DFT results

Ca2BiCl [R-3m] by r2SCAN+rVV10 => max ν_NQR(²⁰⁹Bi) 33.8 MHz